Calculated properties

Calculations on GaBAsSb [#160] with PBE (remark: doubtful: it includes the strain energy of another functional's geometry) yield a formation energy from the elements of 0.23 eV/atom.

With LDA (VWN), we obtain for NaZnHCl2 [Pmmm] a calculated smallest direct gap of 3.073 eV.

With PBEsol, we obtain for ordered In0.75Ga0.25Sb [#156] a cell volume per atom of 33.1 Å3/atom.

Calculations on Ti2PbSrO6 [#123] with PBEsol yield a formation energy from the elements of -2.81 eV/atom.